Task: estimate the r²SCAN+D4 result for In<sub>4</sub>AlAs<sub>3</sub>Sb<sub>2</sub> (Imm2) (remark: doubtful: it includes the strain energy of another functional's geometry).
Answer: formation energy per atom -0.31 eV per atom

Task: estimate the evGW@r²SCAN result for CuNbO3 (P21/c) (-2% biaxial strain in the (001) plane).
Answer: strong-absorption onset (α = 10 μm⁻¹) 2.283 eV, reflectance R at λ = 589 nm 29.08 %, index of refraction at 589 nm 3.320, optical extinction coefficient at a wavelength of 589 nm 0.254, index of refraction at 193 nm 2.582 and optical extinction coefficient at a wavelength of 193 nm 1.117